Simulation summary

K at the Σ9 (221)[1-10] symmetric tilt grain boundary in fcc Au, one solute atom per 0.77 nm²; GGA-PBEsol (remark: only its sign in r2SCAN was checked against measurements); free-surface minus interface segregation energy per solute atom (Rice-Wang, negative = embrittling), with the most stable site on either fracture surface: -2.00 eV
otherwise H-terminated Si₀.₇₅Ge₀.₂₅(001)-(2×1), coherently strained to Si (−1.0% strain), reaction Ge2H6(g) → GeH3* + GeH3* (dissociative adsorption) at the two atoms of one dimer (bare Ge and bare Ge), in-plane supercell area 2.36 nm²; HSE06-D3(BJ)//r2SCAN+rVV10 (remark: r2SCAN+rVV10 missed its lab check on barriers; one random arrangement of the alloy); Ea from the adsorbed state: 0.95 eV; apparent barrier referenced to separated reactants: 0.24 eV; overall energy barrier (largest rise from any state to a later one): 0.95 eV